Simulation summary

bilayer with CdBr2 on top of In2Se3-tet by HSE06 with r²SCAN's spin-orbit shift => calculated band gap of In2Se3-tet 1.50 eV, calculated band gap of CdBr2 4.38 eV
bilayer with SiH on top of phosphorene by HSE06 with r²SCAN's spin-orbit shift => calculated band gap of phosphorene 1.55 eV, calculated band gap of SiH 2.91 eV
SnSe2 on Bi2Se3 by HSE06 with r²SCAN's spin-orbit shift => calculated band gap of Bi2Se3 0.915 eV, calculated band gap of SnSe2 1.45 eV
GaTe on HfS2 by HSE06 with r²SCAN's spin-orbit shift => calculated band gap of HfS2 2.01 eV, calculated band gap of GaTe 2.11 eV
bilayer with WTe2 on top of PbI2 by HSE06 with r²SCAN's spin-orbit shift => calculated band gap of PbI2 2.54 eV, calculated band gap of WTe2 1.14 eV
bilayer with PdS2 on top of SnSe by HSE06 with r²SCAN's spin-orbit shift => calculated band gap of SnSe 1.51 eV, calculated band gap of PdS2 2.21 eV
bilayer with PtSe2 on top of PbI2 by HSE06 with r²SCAN's spin-orbit shift => calculated band gap of PbI2 2.54 eV, calculated band gap of PtSe2 1.74 eV
bilayer with WS2 on top of BiOI by HSE06 with r²SCAN's spin-orbit shift => calculated band gap of BiOI 2.01 eV, calculated band gap of WS2 2.04 eV
Ca(OH)2 on BiBrTe by HSE06 with r²SCAN's spin-orbit shift => calculated band gap of BiBrTe 1.41 eV, calculated band gap of Ca(OH)2 5.13 eV
bilayer with MoTe2 on top of PdSe2 by HSE06 with r²SCAN's spin-orbit shift => calculated band gap of PdSe2 2.25 eV, calculated band gap of MoTe2 1.37 eV
SnSb2Te4 on MoSeTe by HSE06 with r²SCAN's spin-orbit shift => calculated band gap of MoSeTe 1.59 eV, calculated band gap of SnSb2Te4 0.585 eV
bilayer with antimonene on top of ZnPS3 by HSE06 with r²SCAN's spin-orbit shift => calculated band gap of ZnPS3 3.43 eV, calculated band gap of antimonene 1.47 eV
bilayer with phosphorene on top of MoTe2 by HSE06 with r²SCAN's spin-orbit shift => calculated band gap of MoTe2 1.37 eV, calculated band gap of phosphorene 1.55 eV
bilayer with PtTe2 on top of PdSe2 by HSE06 with r²SCAN's spin-orbit shift => calculated band gap of PdSe2 2.25 eV, calculated band gap of PtTe2 0.646 eV
bilayer with MoTe2 on top of WS2 by HSE06 with r²SCAN's spin-orbit shift => calculated band gap of WS2 2.04 eV, calculated band gap of MoTe2 1.37 eV
bilayer with PtSe2 on top of HfNCl by HSE06 with r²SCAN's spin-orbit shift => calculated band gap of HfNCl 3.37 eV, calculated band gap of PtSe2 1.74 eV